Computed values

(101)-oriented PdCoZr₄ surface (No. 124), film 8.3 angstroms in thickness; r²SCAN; vacuum work function: 3.50 eV
Pd2InSb (P-6m2), Sn substituting for In, 1 in 8; optB88-vdW; N(E) within ~0.4 eV of E_F: 0.492 states/eV per atom
Al₂CoLaMg (No. 123), copper-for-cobalt substitution (Cu_Co), 1 out of 8; PET-OMat-S (machine-learned potential); energy of substitution: 0.88 eV
(010)-oriented Cd₃S₂Se surface (No. 43), film 12.5 angstroms in thickness; PBEsol; γ_surf: 0.38 J m⁻²
Rh₃MgCa₂, (10-10) thin film, around 10 Å in thickness, indices relative to the ordered structure's axes, outermost Ca exchanged for La; rev-vdW-DF2; N(E) within ~0.2 eV of E_F: 0.798 states/eV per atom
Al₈P₆AsSb (No. 38), neutral hydrogen in an interstitial position (Hᵢ), periodic cell with 32 atoms; r²SCAN; maximum host-atom displacement: 0.650 Å
Y3PTe2 (P-3m1), (10-10) surface, 14.3 Å film; PBEsol; vacuum work function: 3.38 eV
(10-10)-oriented NbTa₂C₃ surface (No. 164), film 5.4 angstroms in thickness; r²SCAN; γ_surf: 3.32 J m⁻²
BaLiBO₃ (No. 14), manganese-for-lithium substitution (Mn_Li), 1 out of 4; TASK (remark: doubtful); calculated widest DOS gap near the Fermi level E_F: 2.047 eV
wolframite-type MgWO4 (P2/c), P substituting for O (next to 1 W), 1 in 16; AM05; calculated E_gap (HOMO-LUMO): 0.384 eV
Al₄PdY₅ (No. 123); PET-MAD-S 1.6 (machine-learned potential); lowest optical-branch frequency at the BZ center (negative for an imaginary mode): 52.09 cm⁻¹
HfBa₂O₄ (No. 139), tantalum-for-hafnium substitution (Ta_Hf), 1 out of 5; r²SCAN (remark: doubtful: the moment doesn't fit the electron count, so bands are partly filled on this k-mesh); calculated widest DOS gap near the Fermi level E_F: 3.534 eV; calculated E_gap (HOMO-LUMO): 0.000 eV
(100)-oriented Cd₂Cu₉Pr surface (No. 127), film 8.3 angstroms in thickness; PBEsol; N(E) within ~0.2 eV of E_F: 0.950 states/eV per atom; electron spin polarization in an energy window around E_F: 63.01 %; highest spin magnetic moment among all atomic sites: 2.082 Bohr magnetons
(100)-oriented CuRbFCl₂ surface (No. 140), film 14.6 angstroms in thickness; HSE06 (remark: doubtful: it includes the strain energy of another functional's geometry); γ_surf: 0.16 J m⁻²
(001)-oriented Mn₆MoTi₅ surface (No. 71), film 12.5 angstroms in thickness; r²SCAN (remark: doubtful); net spin moment: 0.54 μ_B/atom
Li₄NaNBr₂ (No. 166), neutral lithium vacancy (V_Li) (6-fold site), 32 atoms per supercell, pure elements as reference; LDA (remark: doubtful: it includes the strain energy of another functional's geometry); formation energy E_f: 1.50 eV